r2SCAN+rVV10//rev-vdW-DF2 run on dissociation of adsorbed HCOO into adsorbed CO2 and H on Ru(0001) (remark: the same calculation in rev-vdW-DF2 missed its lab check) finished: energy barrier for the surface reaction from the adsorbed initial state = 0.65 eV
RPBE//rev-vdW-DF2 run on reaction Mo(EtCp)2* → Mo(cyclo[C(CH2CH2)CHCHCHCH])(EtCp)* + H* on Mo(110) finished: energy barrier for the surface reaction from the adsorbed initial state = 0.92 eV